Calculations on the thulium nickel germanide TmNiGe₃ (Cmmm) with DFT (r2SCAN) yield a plasma energy of 4.3 eV, a root mean square Fermi speed of 0.72 ×10⁶ m/s, a coupling weighted logarithmic mean phonon energy of 11 meV, a coupling weighted root mean square phonon energy of 14 meV, a lambda times mean square phonon energy of 100 meV² and a phonon energy below which half of lambda lies of 12 meV.
With PBEsol with spin–orbit coupling, we obtain for Pd₂PtAg intermetallic (Cmmm) a plasma energy (a) of 5.2 eV, a plasma energy (b) of 5.2 eV and a plasma energy (c) of 6.5 eV.
Calculations on the holmium ruthenium silicide HoRuSi (Pnma) with DFT (r2SCAN) yield a plasma energy of 3.0 eV, a root mean square Fermi speed of 0.28 ×10⁶ m/s, a states of both spins at Fermi level of 0.77 per eV per atom, an electron phonon coupling lambda of 0.56, a transport electron phonon coupling of 0.56 and a phonon energy below which half of the transport coupling lies of 16 meV.
Calculations on the praseodymium ruthenium germanide PrRu₂Ge₂ (I4/mmm) with DFT (r2SCAN) yield a plasma energy of 4.4 eV, a root mean square Fermi speed of 0.59 ×10⁶ m/s, a coupling weighted logarithmic mean phonon energy of 16 meV, a coupling weighted root mean square phonon energy of 19 meV, a lambda times mean square phonon energy of 97 meV² and a phonon energy below which half of lambda lies of 14 meV.
Calculations on the barium magnesium gallium silicide BaMg₂GaSi (I4mm) with DFT (r2SCAN) yield a plasma energy (a) of 4.0 eV and a plasma energy (c) of 2.8 eV.
With DFT (r2SCAN), we obtain for the yttrium nickel palladium germanide Y₂Ni₃PdGe₄ (P-4m2) a plasma energy (a) of 5.1 eV and a plasma energy (c) of 4.1 eV.
With DFT (r2SCAN), we obtain for the lanthanum nickel phosphide LaNi₂P₂ (I4/mmm) a plasma energy of 4.5 eV, a root mean square Fermi speed of 0.45 ×10⁶ m/s, a coupling weighted logarithmic mean phonon energy of 14 meV, a coupling weighted root mean square phonon energy of 20 meV, a lambda times mean square phonon energy of 290 meV² and a phonon energy below which half of lambda lies of 13 meV.
With DFT (r2SCAN), we obtain for the lanthanum tin oxide La₆Sn₃O₂ (I4/mmm) a plasma energy (a) of 2.6 eV and a plasma energy (c) of 1.0 eV.
Calculations on Hf5MnZn4 (P4/mmm) with DFT (r2SCAN) yield a plasma energy of 2.5 eV, a root mean square Fermi speed of 0.38 ×10⁶ m/s, a coupling weighted logarithmic mean phonon energy of 14 meV, a coupling weighted root mean square phonon energy of 18 meV, a lambda times mean square phonon energy of 51 meV² and a phonon energy below which half of lambda lies of 14 meV.
With PBEsol with spin–orbit coupling, we obtain for the tungsten nickel phosphide WNiP (P-62m) a plasma energy of 2.6 eV, a root mean square Fermi speed of 0.18 ×10⁶ m/s, a states of both spins at Fermi level of 0.98 per eV per atom, an electron phonon coupling lambda of 0.76, a transport electron phonon coupling of 0.78 and a phonon energy below which half of the transport coupling lies of 17 meV.
Calculations on the barium rhodium phosphide BaRh₂P₂ (I4/mmm) with DFT (r2SCAN) yield a plasma energy of 4.3 eV, a root mean square Fermi speed of 0.47 ×10⁶ m/s, a states of both spins at Fermi level of 0.63 per eV per atom, an electron phonon coupling lambda of 0.54, a transport electron phonon coupling of 0.59 and a phonon energy below which half of the transport coupling lies of 18 meV.
With DFT (r2SCAN), we obtain for NiAs-type SnIr a plasma energy (a) of 7.0 eV and a plasma energy (c) of 5.3 eV.
With DFT (r2SCAN), we obtain for RhZn (Pm-3m) a plasma energy of 7.3 eV, a root mean square Fermi speed of 0.78 ×10⁶ m/s, a coupling weighted logarithmic mean phonon energy of 14 meV, a coupling weighted root mean square phonon energy of 16 meV, a lambda times mean square phonon energy of 56 meV² and a phonon energy below which half of lambda lies of 14 meV.
With PBEsol with spin–orbit coupling, we obtain for BaIrCuAl₅ intermetallic (Imm2) a plasma energy of 4.2 eV, a root mean square Fermi speed of 0.66 ×10⁶ m/s, a coupling weighted logarithmic mean phonon energy of 18 meV, a coupling weighted root mean square phonon energy of 22 meV, a lambda times mean square phonon energy of 150 meV² and a phonon energy below which half of lambda lies of 18 meV.
Calculations on the holmium rhodium germanide HoRhGe₂ (Immm) with DFT (r2SCAN) yield a plasma energy of 3.3 eV, a root mean square Fermi speed of 0.57 ×10⁶ m/s, a coupling weighted logarithmic mean phonon energy of 12 meV, a coupling weighted root mean square phonon energy of 15 meV, a lambda times mean square phonon energy of 80 meV² and a phonon energy below which half of lambda lies of 12 meV.
Calculations on the niobium sulfide Nb₃S₄ (P6₃/m) with DFT (r2SCAN) yield a plasma energy of 1.7 eV, a root mean square Fermi speed of 0.19 ×10⁶ m/s, a states of both spins at Fermi level of 0.61 per eV per atom, an electron phonon coupling lambda of 0.79, a transport electron phonon coupling of 1.18 and a phonon energy below which half of the transport coupling lies of 16 meV.
Calculations on HfAg intermetallic (P4/nmm) with DFT (r2SCAN) yield a plasma energy of 4.4 eV, a root mean square Fermi speed of 0.52 ×10⁶ m/s, a coupling weighted logarithmic mean phonon energy of 11 meV, a coupling weighted root mean square phonon energy of 14 meV, a lambda times mean square phonon energy of 49 meV² and a phonon energy below which half of lambda lies of 12 meV.
Calculations on TbRhSn intermetallic (P-62m) with DFT (r2SCAN) yield a plasma energy of 3.3 eV, a root mean square Fermi speed of 0.40 ×10⁶ m/s, a states of both spins at Fermi level of 0.56 per eV per atom, an electron phonon coupling lambda of 0.68, a transport electron phonon coupling of 0.92 and a phonon energy below which half of the transport coupling lies of 3.6 meV.
Calculations on the strontium calcium gallium silicide SrCaGa₂Si₂ (P6₃/mmc) with DFT (r2SCAN) yield a plasma energy of 3.1 eV, a root mean square Fermi speed of 0.45 ×10⁶ m/s, a states of both spins at Fermi level of 0.43 per eV per atom, an electron phonon coupling lambda of 1.08, a transport electron phonon coupling of 1.01 and a phonon energy below which half of the transport coupling lies of 9.0 meV.
With DFT (r2SCAN), we obtain for Ti₄CO (I4₁md) a plasma energy of 2.7 eV, a root mean square Fermi speed of 0.31 ×10⁶ m/s, a coupling weighted logarithmic mean phonon energy of 32 meV, a coupling weighted root mean square phonon energy of 40 meV, a lambda times mean square phonon energy of 430 meV² and a phonon energy below which half of lambda lies of 30 meV.
With DFT (r2SCAN), we obtain for TaW intermetallic (Cm) a plasma energy of 6.6 eV, a root mean square Fermi speed of 0.65 ×10⁶ m/s, a coupling weighted logarithmic mean phonon energy of 16 meV, a coupling weighted root mean square phonon energy of 18 meV, a lambda times mean square phonon energy of 110 meV² and a phonon energy below which half of lambda lies of 18 meV.
Calculations on SrAg₅ intermetallic (P6/mmm) with DFT (r2SCAN) yield a plasma energy of 6.5 eV, a root mean square Fermi speed of 0.99 ×10⁶ m/s, a states of both spins at Fermi level of 0.36 per eV per atom, an electron phonon coupling lambda of 0.29, a transport electron phonon coupling of 0.28 and a phonon energy below which half of the transport coupling lies of 8.0 meV.
With DFT (r2SCAN), we obtain for BaPt₂ intermetallic (Fd-3m) a plasma energy of 3.4 eV, a root mean square Fermi speed of 0.46 ×10⁶ m/s, a coupling weighted logarithmic mean phonon energy of 9.1 meV, a coupling weighted root mean square phonon energy of 10 meV, a lambda times mean square phonon energy of 34 meV² and a phonon energy below which half of lambda lies of 10 meV.
With DFT (r2SCAN), we obtain for the tantalum arsenide Ta₅As₄ (I4/m) a plasma energy of 2.6 eV, a root mean square Fermi speed of 0.40 ×10⁶ m/s, a coupling weighted logarithmic mean phonon energy of 16 meV, a coupling weighted root mean square phonon energy of 19 meV, a lambda times mean square phonon energy of 110 meV² and a phonon energy below which half of lambda lies of 16 meV.
With DFT (r2SCAN), we obtain for Sc4Sn2CN (P-3m1) a plasma energy of 4.3 eV, a root mean square Fermi speed of 0.51 ×10⁶ m/s, a states of both spins at Fermi level of 0.46 per eV per atom, an electron phonon coupling lambda of 0.31, a transport electron phonon coupling of 0.46 and a phonon energy below which half of the transport coupling lies of 12 meV.
Calculations on TmPtAl intermetallic (Pnma) with DFT (r2SCAN) yield a plasma energy (a) of 4.1 eV, a plasma energy (b) of 4.1 eV and a plasma energy (c) of 3.1 eV.
Calculations on Y5As4P (I4/m) with DFT (r2SCAN) yield a plasma energy of 1.7 eV, a root mean square Fermi speed of 0.61 ×10⁶ m/s, a states of both spins at Fermi level of 0.07 per eV per atom, an electron phonon coupling lambda of 0.10, a transport electron phonon coupling of 0.10 and a phonon energy below which half of the transport coupling lies of 23 meV.
With DFT (r2SCAN), we obtain for HfPdGa (P-62c) a plasma energy of 1.9 eV, a root mean square Fermi speed of 0.25 ×10⁶ m/s, a states of both spins at Fermi level of 0.35 per eV per atom, an electron phonon coupling lambda of 0.56, a transport electron phonon coupling of 0.68 and a phonon energy below which half of the transport coupling lies of 8.9 meV.
Calculations on the zirconium copper silicide Zr₃Cu₄Si₂ (P-62m) with DFT (r2SCAN) yield a plasma energy of 2.1 eV, a root mean square Fermi speed of 0.25 ×10⁶ m/s, a states of both spins at Fermi level of 0.45 per eV per atom, an electron phonon coupling lambda of 0.33, a transport electron phonon coupling of 0.36 and a phonon energy below which half of the transport coupling lies of 19 meV.
With DFT (r2SCAN), we obtain for HfMoP (P-62m) a plasma energy (a) of 2.1 eV and a plasma energy (c) of 3.4 eV.
With DFT (r2SCAN), we obtain for SrNi2Ge2 (I4/mmm) a plasma energy (a) of 5.4 eV and a plasma energy (c) of 4.7 eV.
Calculations on Th3P4-type La₃S₄ with DFT (r2SCAN) yield a plasma energy of 2.1 eV, a root mean square Fermi speed of 0.19 ×10⁶ m/s, a coupling weighted logarithmic mean phonon energy of 12 meV, a coupling weighted root mean square phonon energy of 15 meV, a lambda times mean square phonon energy of 360 meV² and a phonon energy below which half of lambda lies of 10 meV.